Simulation summary

WZ indium monoarsenide, (10-10) slab, d_slab = 14.9 Å / PBEsol / ionization potential (IP): 4.9 eV; vs measured: InAs (F-43m): ionisation energy = 5.3 eV (photoemission threshold)
SnBiSbTe4, neutral Bi-on-Sn antisite in a sheet, 28-atom cell, from the pure elements / PBEsol (remark: doubtful: it includes the strain energy of another functional's geometry) / ΔE_f: 0.7 eV
Cs2CaZnBr6 in Fm-3m / SCAN / mean atomic volume: 33 Å³ per atom
1T-hafnium(IV) sulfide in P-3m1, two-dimensional crystal, 1L nanosheet / HSE06@PBE / electron affinity (EA): 4.8 eV
Cd2Zn3S3Te2 in R3m / PBEsol / calculated largest spacing between adjacent energy levels near the Fermi level: 0.419 eV / calculated highest occupied to lowest unoccupied eigenvalue gap: 0.419 eV
Ti3Hf2C2N3 in R3m, Cl replacing N (site 1 of 3), Cl doping level: 11.1% / PBEsol / electronic density of states near the Fermi level (within about 0.4 eV): 0.305 states/eV per atom
InAlO3 in Cm / PBE / m_e*: 0.26 m_0
Mg4P2Se in P4/mmm / PBE+D3(BJ) / electronic density of states near the Fermi level (within about 0.4 eV): 0.370 states/eV per atom
Ti2Ta2Si3Ge in Pm, As substituting for Ge, 1 in 4 / r²SCAN / electronic density of states near the Fermi level (within about 0.4 eV): 0.507 states/eV per atom
elemental silicon-III, (1 1 0) slab, hydrogen-terminated film, 14.1 Å thick / r2SCAN+rVV10 / ionization potential (IP): 4.4 eV
CuBi in P63/mmc, (10-10) slab, d_slab = 7.5 Å / PBEsol / electronic density of states near the Fermi level (within about 0.2 eV): 0.306 states/eV per atom
chalcopyrite lithium indium ditelluride, (1 1 0) slab, d_slab = 13.8 Å / HSE06@PBE / electron affinity (EA): 3.8 eV
CoNiSi2 in Pmm2, neutral Ni vacancy, 32-atom host supercell / PBEsol / electronic density of states near the Fermi level (within about 0.4 eV): 0.416 states/eV per atom / spin polarization P close to the Fermi level: -11.53 % / net magnetic moment of the simulation cell (spin only): 1.51 Bohr magnetons / maximum local spin moment: 0.219 Bohr magnetons
Ni in Fm-3m, (001) surface, 8.7 Å film / LDA (remark: doubtful: it includes the strain energy of another functional's geometry) / surface energy: 2.9 J m-2; vs measured: Ni (Fm-3m): mean surface energy = 1.86 J/m² (in ultra high vacuum or helium)
RhAl3 in Pm-3m, Si substituting for Al, 1 in 24 / PBEsol / electronic density of states near the Fermi level (within about 0.4 eV): 0.328 states/eV per atom
Si3C in P-4m2 / PBE / mean atomic volume: 15 Å³ per atom
Co2C (dicobalt carbide) in Pnnm, (1 0 0) slab, d_slab = 4.3 Å / PET-OMat-S (machine-learned potential) / surface energy: 2.2 J m-2
CdSiCl6 in R3, two-dimensional crystal, 2 layers thick / rev-vdW-DF2 / cleaving energy: 0.2 J m-2
Sn3S4Se2 in Cm / PET-OMat-S+D3(BJ) (machine-learned potential) / VRH shear modulus G: 20.42 GPa / E_Hill: 51.77 GPa / Poisson's ratio ν_H in the Hill approximation: 0.268
AlGaN2 in R-3m / PBE / mean atomic volume: 9 Å³ per atom
Os4GeSn3 in R3 / PBE / heat of formation: 0.6 eV per atom
orthorhombic calcium dihydride, (0 1 0) slab, d_slab = 7.1 Å / PBEsol / ionization potential (IP): 4.4 eV
CdHgTe2 in P3m1, (11-20) slab, d_slab = 6.9 Å / PBEsol / surface energy: 0.2 J m-2
B2 VMn, (1 1 0) slab, d_slab = 10.2 Å / PBE (remark: doubtful) / surface energy: 3.1 J m-2
WMoC in Pnc2 / PBE+SOC / electronic density of states near the Fermi level (within about 0.4 eV): 0.540 states/eV per atom
SnSe2 in I-42d, (110) surface, 17.8 Å film / PW91 / electron affinity (EA): 5.1 eV; vs measured: SnSe2 (P-3m1): electron affinity = 5.18 eV (n-type)
TiW2CN2 in P-6m2, (11-20) slab, d_slab = 4.3 Å / PBEsol / surface energy: 3.6 J m-2
AuCuSb in Pmm2, (010) surface, 14.7 Å film / PET-OMat-S (machine-learned potential) / surface energy: 0.6 J m-2
zinc-blende hafnium(IV) carbide, neutral Cu in an interstitial position, 32-atom host supercell / PBEsol / maximum atomic displacement in the host lattice: 0.124 Å
Mg6ZnCd3O10 in Pm / SevenNet-0 (machine-learned potential) / B_0: 149 GPa
In2GaAl2P5 in Cm, S replacing P (site 3 of 5), 1 out of 15 / r²SCAN / substitution energy: 0.6 eV
In2GaAs3 in P3m1, neutral Ga vacancy, 24-atom supercell, referenced to the pure elements / LDA (remark: doubtful: it includes the strain energy of another functional's geometry) / ΔE_f: 3.2 eV